Calculated properties

## Fe3Ni4 [C2/m, no. 12]
PET-OMat-S (machine-learned potential) results
cell volume per atom: 11.2 A^3/atom

## beta-Sn [I41/amd], -1% biaxial strain in the (001) plane
PBEsol results
density of states within about 0.2 eV of the Fermi energy: 0.458 states/eV per atom
average Fermi velocity: 12.96 10⁵ m/s
E_strained − E_unstrained: 2.076 meV per atom
direction-averaged in-plane stress σip (positive for tension): -1.338 GPa

## MgZn7S6Se2 [P3m1, no. 156], (0001) biaxial strain, ε = -1.5%
PBEsol results
cell volume per atom: 20.0 A^3/atom

## SnSi7C8 [R3m], +2% uniaxial strain along [11-20], other dimensions held
GFN1-xTB (tight binding) results
hole effective mass mh* harmonically averaged over directions: 1.621 m_0

## LuCr2Fe2Ge2 [Pnnm, no. 58]
PBE results
ΔHf: -0.25 eV per atom

## GaAl2BN4 [P3m1, no. 156], at 9 GPa
PBEsol results
a-axis lattice constant: 2.973 angstrom
c: 9.659 angstrom
density ρ: 4.280 g/cm3
mean nearest-neighbour distance: 1.751 angstrom
minimum first-shell coordination distance d_min of Ga: 1.871 angstrom
maximum first-shell bond length around gallium: 1.908 angstrom

## TaMo3S8 [Imm2, no. 44], +0.5% uniaxial strain parallel to [001]
vdW-DF results
cell volume per atom: 20.2 A^3/atom

## BaSrTi2O6 [P4/mmm]
revPBE results
cell volume per atom: 12.8 A^3/atom